First-principles data

crystal & system & method & remark & N 1s core-level binding energy (CLBE, from the surface's pre-adsorption vacuum level, aligned to one measured peak) [eV] & N 1s binding energy shift relative to the substrate peak [eV] \\
\hline
pristine β-Si3N4(0001) & surface N atom (bonded to Si, and to W of the adsorbate; 0.1 Å below the adsorbate-free surface's top heavy atom) beside reacted WF6 (split into F4W (on N and Si) and 2 × F (on Si)), surface concentration Γ = 0.67 nm⁻² & PBEsol ΔSCF on r2SCAN+rVV10 geometries & its lab check passed, but had no case like this; the surface is metastable, as it has a lower form; other products may be lower; less sure, as electrons probably drifted into a level that the hole pulls down & 404.52 & 1.71 \\